HgZnS2 (No. 115), Hg-site Cd, 1 in 8 / r2SCAN / substitution energy: -1.19 eV
Co2PtNiAl2 (No. 99), (110)-oriented surface, 5.9 Å film / PBEsol+DMFT / largest lasting moment of a d shell in the paramagnet: 1.198 μB / largest instantaneous moment of a d shell: 1.694 μB / mass enhancement of the quasiparticles: 2.433
La2RuZn4 (No. 129), (100)-oriented surface, 3.5 Å film / PBEsol / density of states within about 0.2 eV of the Fermi level: 0.790 states/eV per atom
In3GaP2As2 (No. 115), neutral P vacancy (next to 2 Ga and 2 In), 32-atom cell, from the pure elements / r2SCAN+D3(BJ)-ATM / formation energy: 2.86 eV
CoPdNi5 (No. 160) / r2SCAN / volume: 11.3 Å³ per atom
ZnTe (Pmmn), (010) surface, 13.2 Å film / r2SCAN / computed smallest direct gap: 2.041 eV; vs measured: bulk ZnTe (zincblende, F-43m): band gap = 2.28 eV (300 K)
LaBrI2, 2D form / HISS / ionization energy: 7.28 eV
Pt2AuZn7 (No. 156), (11-20)-oriented surface, 4.3 Å film / r2SCAN / work function: 4.29 eV
Ta2InSe2S2 (No. 44) / PET-OMAD-S (machine-learned potential) / shear modulus (Hill average): 27.77 GPa / Young's modulus (Hill average): 69.43 GPa / Poisson's ratio (Hill average): 0.250 / longitudinal speed of sound in a polycrystal: 3.319 km/s / transverse speed of sound in a polycrystal: 1.916 km/s / elastic Debye temperature: 226.3 K
Cu2ZnCdGa2S6 (No. 1) / r2SCAN / volume: 19.8 Å³ per atom
Mo5S3Se7 (Cm), sheet, 1 layer / r2SCAN (remark: doubtful) / ionization energy: 5.76 eV
Cd2Hg2SiGeSe8 (No. 5) / PBEsol / bulk modulus: 35 GPa
hexagonal NbB2, Nb-site Re, 1 in 8 / r2SCAN / density of states within about 0.4 eV of the Fermi level: 0.335 states/eV per atom
Nb5Al (No. 12), Al-site Ga, 1 in 4 / mBEEF / density of states within about 0.4 eV of the Fermi level: 0.904 states/eV per atom
ZrSe2Cl2, sheet / LDA / electron affinity: 4.71 eV
NiAgCu4Al2 (R3m), neutral Al-on-Cu antisite (next to 3 Ag, 6 Al, 2 Cu and 3 Ni), 32-atom cell, from the pure elements / SevenNet-l3i5 (machine-learned potential) / formation energy: -0.59 eV